[LDA] Sc₂InN₃ in Immm, No. 71, under uniaxial strain of -2.4% in the [100] direction: volume = 11.2 Å³/atom
[PBE+D3(BJ)] ordered InP₀.₅As₀.₅ in R3m, No. 160, biaxially strained by -1.2% in the (0001) plane: volume = 26.8 Å³/atom
[PBE] TiSiC₂ in R3m, No. 160: computed band gap = 1.29 eV
[r²SCAN] FeS in P6₃mc, No. 186 (remark: doubtful): density of states within about 0.2 eV of the Fermi level = 0.953 states/eV per atom, mean Fermi velocity = 2.977 10⁵ m/s